Relaxed structures from a DFT study of these cases:
- the N-N pair (interstitial N) in RuAl (Pm-3m); CsCl type structure, 108-site supercell
- interstitial N in RuAl (Pm-3m); CsCl type structure, 108-site supercell

They can include metastable forms, forms that only their symmetry keeps from distorting, and reference structures, such as a clean host or a free molecule. Many lattices were held, and may come from another functional. Learned potentials proposed many of the starting structures, and made any amorphous part.

A supercell with interstitial N and interstitial N (54 Al, 2 N and 54 Ru atoms), relaxed in r2SCAN:
110
Lattice="8.9484 0 8.9484 0 8.9484 8.9484 -8.9484 0 8.9484" pbc="T T T"
Al -1.097 1.508 4.474
Al 1.552 1.482 4.474
Ru -3.006 0.024 5.928
Ru 5.966 -0.001 5.97
Ru 0.052 3.013 6.001
Ru 2.993 2.973 5.983
Ru -0.004 5.969 5.978
Al -4.513 1.53 7.48
Al -1.453 1.495 7.458
Al 1.504 1.472 7.472
Al 4.48 1.486 7.475
Al -1.475 4.487 7.469
Al 1.485 4.481 7.497
Ru -2.991 0.008 8.897
Ru -2.977 2.98 8.921
Ru -0.003 2.977 8.95
Ru 2.974 2.992 8.944
Ru -2.977 5.968 8.944
Ru -0.017 5.983 8.95
Ru -0.002 8.943 8.944
Ru 5.957 0.008 9
Ru 5.972 2.98 8.976
Al -7.444 1.472 10.425
Al -4.469 1.486 10.422
Al -1.496 1.472 10.431
Al 1.472 1.505 10.425
Al 4.436 1.53 10.417
Al 7.496 1.495 10.439
Al -4.455 4.461 10.425
Al -1.492 4.462 10.419
Al 1.462 4.504 10.412
Al 4.461 4.493 10.425
Al -1.499 7.465 10.446
Al 1.503 7.457 10.419
Ru -2.982 -0.001 11.927
Ru -5.956 2.973 11.914
Ru -2.975 2.969 11.919
Ru -0.02 2.992 11.921
Ru 2.924 3.042 11.886
Ru 5.976 3.033 11.917
Ru -2.953 5.943 11.904
Ru 5.969 5.948 11.938
Ru 0.001 5.965 11.922
Ru 2.974 5.986 11.921
Ru 0.022 8.918 11.904
Ru 5.942 0.024 11.968
Al -4.471 1.489 13.423
Al -1.491 1.486 13.423
Al 1.441 1.545 13.423
N 6.064 1.623 13.423
Al 4.215 1.751 13.423
Al -4.465 4.413 13.423
Al -7.452 4.469 13.423
Al -1.491 4.469 13.423
Al 1.469 4.497 13.423
Al 4.421 4.525 13.423
Al 7.519 4.494 13.423
Al -4.491 7.063 13.423
Al -1.462 7.427 13.423
Al 1.496 7.456 13.423
Al 4.479 7.457 13.423
Ru -2.975 2.969 14.926
Ru -0.02 2.992 14.924
Ru 5.976 3.033 14.929
Ru -5.995 5.914 14.95
Ru -2.953 5.943 14.941
Ru 5.969 5.948 14.907
Ru 0.001 5.965 14.923
Ru 2.974 5.986 14.924
Ru 0.022 8.918 14.941
Ru 2.997 8.941 14.926
Ru 2.924 3.042 14.959
Al -1.496 1.472 16.414
Al 1.472 1.505 16.42
Al -4.455 4.461 16.42
Al -1.492 4.462 16.427
Al 1.462 4.504 16.433
Al 4.461 4.493 16.42
Al -7.47 7.44 16.417
Al -4.478 7.418 16.407
Al -1.499 7.465 16.399
Al 1.503 7.457 16.427
Al 4.494 7.462 16.414
Al 7.439 7.475 16.404
Ru -0.003 2.977 17.895
Ru 2.974 2.992 17.902
Ru -5.96 5.969 17.898
Ru -2.977 5.968 17.901
Ru -0.017 5.983 17.895
Ru 2.989 5.969 17.895
Ru -5.962 8.942 17.869
Ru -0.002 8.943 17.901
Ru 2.986 8.942 17.924
Al 1.485 4.481 19.348
Al -1.475 4.487 19.376
Al 1.479 7.44 19.376
Al 4.47 7.418 19.387
Al -4.455 7.462 19.379
Al -1.509 7.475 19.389
Ru 0.052 3.013 20.844
Ru 2.953 5.914 20.844
Ru -0.004 5.969 20.867
Ru -5.952 8.941 20.868
Ru 0.017 8.945 20.886
Ru 2.932 8.938 20.865
Al 1.471 7.395 22.371
Al -1.492 7.458 22.371
N 4.342 8.851 22.371
Ru 0.017 8.945 23.856
Ru 2.932 8.938 23.877

A supercell with interstitial N and interstitial N (54 Al, 2 N and 54 Ru atoms), relaxed in r2SCAN:
110
Lattice="8.9484 0 8.9484 0 8.9484 8.9484 -8.9484 0 8.9484" pbc="T T T"
Ru -0.039 0 2.983
Ru -0.002 2.971 2.972
N -4.456 0 4.474
Al -1.489 1.532 4.474
Al 1.48 1.476 4.474
Ru -5.966 0 5.995
Ru -3.013 0 5.953
Ru -0.039 0 5.965
Ru 2.983 0 5.972
Ru -2.958 3.022 5.994
Ru -0.002 2.971 5.976
Ru 2.983 2.95 5.976
Ru -0.025 5.926 5.994
Al -4.471 1.541 7.471
Al -1.49 1.488 7.465
Al 1.488 1.468 7.466
Al 4.477 1.468 7.466
Al 1.477 4.45 7.477
Al -1.491 4.474 7.485
Ru -5.966 0 8.897
Ru -2.986 0 8.92
Ru -0.004 2.977 8.946
Ru 2.983 2.988 8.941
Ru 5.97 2.977 8.946
Ru 0.003 0 8.977
Ru 2.983 0 8.999
Ru 5.963 0 8.977
Ru -5.966 2.988 8.956
Ru -2.979 2.977 8.951
Ru -0.004 5.971 8.951
Ru 2.983 5.961 8.956
Al -7.46 1.468 10.431
Al -4.471 1.468 10.431
Al -1.493 1.488 10.432
Al 1.488 1.541 10.426
Al 4.478 1.541 10.426
Al 7.459 1.488 10.432
Al -4.46 4.45 10.42
Al -1.491 4.474 10.412
Al 1.477 4.499 10.42
Al 4.488 4.499 10.42
Al -1.49 7.46 10.432
Al 1.488 7.481 10.431
Ru -5.966 0 11.925
Ru -2.944 0 11.932
Ru 0.03 0 11.944
Ru 2.983 0 11.902
Ru 5.936 0 11.944
Ru -5.966 2.95 11.921
Ru -2.98 2.971 11.92
Ru -0.025 3.022 11.903
Ru 5.99 3.022 11.903
Ru 2.983 3.06 11.89
Ru -5.966 5.889 11.89
Ru -2.958 5.926 11.903
Ru -0.002 5.978 11.92
Ru 2.983 5.998 11.921
N 1.473 0 13.423
Al -4.463 1.476 13.423
Al -1.494 1.532 13.423
Al 1.49 1.839 13.423
Al 4.476 1.839 13.423
Al -7.465 4.409 13.423
Al -4.467 4.409 13.423
Al -1.491 4.474 13.423
Al 1.484 4.539 13.423
Al 4.482 4.539 13.423
Al 7.457 4.474 13.423
Al -4.472 7.11 13.423
Al -1.489 7.416 13.423
Al 1.48 7.472 13.423
Al 4.485 7.472 13.423
Ru -2.944 0 14.914
Ru 0.03 0 14.901
Ru -2.98 2.971 14.925
Ru -0.025 3.022 14.942
Ru -2.958 5.926 14.942
Ru -0.002 5.978 14.925
Ru 2.983 5.998 14.924
Ru 5.968 5.978 14.925
Ru 2.983 3.06 14.956
Ru -5.966 5.889 14.956
Al -1.493 1.488 16.414
Al 1.488 1.541 16.419
Al -4.46 4.45 16.425
Al -1.491 4.474 16.433
Al 1.477 4.499 16.425
Al 4.488 4.499 16.425
Al -7.461 7.408 16.419
Al -4.471 7.408 16.419
Al -1.49 7.46 16.414
Al 1.488 7.481 16.414
Al 4.477 7.481 16.414
Al 7.455 7.46 16.414
Ru 0.003 0 17.868
Ru -0.004 2.977 17.899
Ru -2.979 5.971 17.899
Ru -0.004 5.971 17.894
Ru 2.983 5.961 17.89
Ru 5.97 5.971 17.894
Al 1.477 4.45 19.368
Al -1.491 4.474 19.36
Al 1.488 7.408 19.374
Al 4.478 7.408 19.374
Al -4.471 7.481 19.379
Al -1.493 7.46 19.38
Ru -0.025 5.926 20.852
Ru -2.98 5.978 20.869
Al 1.49 7.11 22.371
Al -1.494 7.416 22.371

A supercell with interstitial N and interstitial N (54 Al, 2 N and 54 Ru atoms), relaxed in r2SCAN:
110
Lattice="8.9484 0 8.9484 0 8.9484 8.9484 -8.9484 0 8.9484" pbc="T T T"
Al -1.471 1.535 4.143
Al 1.489 1.485 4.433
Ru -5.943 0 5.965
Ru -2.983 0.015 5.951
Ru -0.023 0.001 5.966
Ru 2.951 0.005 5.968
Ru 5.966 0 5.965
N -1.495 1.495 5.97
Ru -2.96 3.012 5.98
Ru -0.002 2.976 5.972
Ru 2.949 2.963 5.971
Ru -0.011 5.936 5.971
Al -4.484 1.528 7.502
Al 1.499 1.477 7.502
Al 4.465 1.486 7.456
Al -1.48 4.487 7.508
Al 1.476 4.461 7.478
Al -1.485 1.499 7.794
Ru 2.982 2.99 8.949
Ru 0 5.979 8.949
Ru -3.002 3.007 8.992
Ru 0.026 2.998 8.995
Al -7.449 1.474 10.423
Al -4.483 1.485 10.445
Al 4.465 1.529 10.424
Al 7.458 1.497 10.386
Al -4.488 4.475 10.444
Al -1.478 4.47 10.439
Al 1.49 4.509 10.435
Al 4.46 4.503 10.419
Al -1.495 7.445 10.428
Al 1.504 7.457 10.422
Al -1.488 1.475 10.492
Al 1.501 1.496 10.454
Ru -5.97 2.972 11.922
Ru -2.983 2.971 11.943
Ru 0.004 2.992 11.942
Ru 2.952 3.037 11.902
Ru 5.966 3.043 11.871
Ru -5.992 5.919 11.916
Ru -2.963 5.922 11.907
Ru 0.006 5.962 11.924
Ru 2.977 5.983 11.937
Ru 0 8.924 11.892
Ru 2.981 8.942 11.926
Al -4.486 1.487 13.429
Al -1.48 1.485 13.427
Al 1.494 1.533 13.429
Al 4.453 1.823 13.379
Al -4.478 4.422 13.439
Al -7.467 4.46 13.418
Al -1.483 4.469 13.429
Al 1.483 4.491 13.44
Al 4.473 4.528 13.417
Al 7.467 4.49 13.385
Al -4.48 7.12 13.415
Al -1.482 7.412 13.386
Al 1.484 7.462 13.418
Al 4.472 7.46 13.441
N -4.471 8.944 13.419
Ru -2.978 2.97 14.919
Ru 0.001 2.988 14.921
Ru 2.982 3.022 14.939
Ru -5.99 5.924 14.939
Ru -2.954 5.952 14.937
Ru -0.003 5.991 14.92
Ru 2.978 5.98 14.919
Ru 5.98 5.953 14.919
Al -1.49 1.473 16.402
Al 1.499 1.496 16.4
Al -4.475 4.461 16.397
Al -1.478 4.469 16.414
Al 1.479 4.492 16.405
Al 4.478 4.486 16.418
Al -7.46 7.447 16.394
Al -4.473 7.42 16.415
Al -1.493 7.447 16.443
Al 1.494 7.469 16.416
Al 4.474 7.462 16.392
Al 7.457 7.47 16.4
Ru -2.984 2.988 17.88
Ru 0.006 2.977 17.88
Ru 2.976 2.99 17.9
Ru -5.969 5.964 17.887
Ru -2.983 5.962 17.9
Ru 0.004 5.976 17.898
Ru 2.983 5.965 17.883
Ru 5.966 5.968 17.895
Ru -5.963 8.942 17.872
Ru -3.012 8.925 17.911
Ru 0.024 8.923 17.939
Ru 2.994 8.943 17.926
Ru 5.951 8.944 17.909
Al -1.477 4.495 19.359
Al 1.492 4.479 19.354
Al -4.488 7.448 19.394
Al 1.507 7.436 19.401
Al 4.463 7.406 19.375
Al -1.49 7.466 19.401
Ru 0.031 3.012 20.826
Ru -2.981 5.983 20.874
Ru 0 5.965 20.872
Ru -2.988 8.943 20.893
Ru 0.034 8.943 20.9
Ru 2.985 8.942 20.887
Ru 5.943 8.934 20.851
Al 1.484 7.412 22.386
Al -1.483 7.458 22.377
Ru 0.032 8.946 23.858
Ru 0.005 8.943 26.831

A supercell with interstitial N and interstitial N (54 Al, 2 N and 54 Ru atoms), relaxed in r2SCAN:
110
Lattice="8.9484 0 8.9484 0 8.9484 8.9484 -8.9484 0 8.9484" pbc="T T T"
Ru -0.034 0 2.992
Ru 2.983 0 2.983
Ru -0.002 2.969 2.983
N -4.467 0 4.481
Al -1.484 1.52 4.479
Al 1.483 1.477 4.483
Ru -2.988 0 5.96
Ru -0.026 0 5.992
Ru 2.974 0 6
Ru 5.97 0 5.97
Ru -2.958 3.017 5.99
Ru -0.001 2.99 5.967
Ru 2.983 2.969 5.967
Ru -0.006 5.96 5.972
Al 1.486 1.52 7.45
Al -4.469 1.52 7.464
Al -1.491 1.511 7.457
Al 4.477 1.491 7.465
Al -1.491 4.502 7.457
Al 1.478 4.475 7.464
Ru -5.957 0 8.914
Ru -2.957 0 8.922
Ru 8.944 0 8.944
Ru -5.966 2.969 8.947
Ru -2.982 2.99 8.947
Ru -0.024 3.017 8.924
Ru 3.002 3.024 8.922
Ru -2.977 5.96 8.942
Ru -0.005 5.991 8.943
Ru 0.006 0 8.954
Ru 2.98 0 8.966
Ru 5.941 0 8.973
N 1.484 0 10.433
Al -7.459 1.468 10.438
Al -4.465 1.477 10.431
Al -1.499 1.52 10.435
Al 7.449 1.491 10.437
Al 4.483 1.563 10.431
Al 1.49 1.823 10.438
Al -4.468 4.449 10.434
Al -1.485 4.475 10.427
Al 1.479 4.535 10.427
Al 4.48 4.5 10.434
Al -1.499 7.457 10.437
Al 1.49 7.48 10.438
Ru -2.949 0 11.922
Ru 0.017 0 11.928
Ru 2.983 0 11.931
Ru 5.948 0 11.934
Ru -5.966 2.949 11.931
Ru -2.981 2.969 11.931
Ru 5.992 3.024 11.912
Ru 2.983 3.062 11.931
Ru -5.966 5.886 11.931
Ru -2.957 5.924 11.912
Ru -0.002 5.979 11.931
Ru 2.983 5.999 11.931
Ru -0.026 3.024 11.951
Al -4.473 1.468 13.424
Al -1.484 1.491 13.426
Al 1.482 1.563 13.432
Al 4.476 1.823 13.424
Al -7.463 4.449 13.429
Al -4.462 4.413 13.435
Al -1.498 4.473 13.436
Al 1.485 4.5 13.429
Al 4.487 4.535 13.435
Al 7.45 4.475 13.436
Al -4.473 7.126 13.424
Al -1.484 7.429 13.428
Al 1.483 7.471 13.431
Al 4.476 7.48 13.424
Ru 0.025 0 14.889
Ru 2.986 0 14.897
Ru -2.978 2.958 14.919
Ru -0.006 2.988 14.92
Ru 2.963 3.024 14.94
Ru -5.985 5.924 14.94
Ru -2.958 5.931 14.938
Ru -0.001 5.959 14.915
Ru 2.983 5.979 14.916
Ru 5.971 5.991 14.919
Al -1.491 1.465 16.405
Al 1.488 1.491 16.398
Al -1.491 4.446 16.405
Al -4.461 4.473 16.399
Al 1.478 4.473 16.412
Al 4.487 4.475 16.399
Al -4.469 7.429 16.413
Al -1.491 7.437 16.405
Al 1.486 7.429 16.398
Al -7.46 7.457 16.398
Al 4.477 7.457 16.413
Al 7.457 7.483 16.405
Ru -2.977 2.988 17.891
Ru -0.005 2.958 17.892
Ru -0.024 5.931 17.872
Ru 3.002 5.924 17.871
Ru -5.966 5.979 17.895
Ru -2.982 5.959 17.896
Al 1.479 4.413 19.376
Al -1.485 4.473 19.375
Al 1.49 7.126 19.387
Al -1.499 7.429 19.383
Al 4.483 7.386 19.379
Al -4.465 7.471 19.379
Ru -0.026 5.924 20.899
Ru -2.981 5.979 20.88
Al 1.482 7.386 22.38
Al -1.484 7.457 22.374
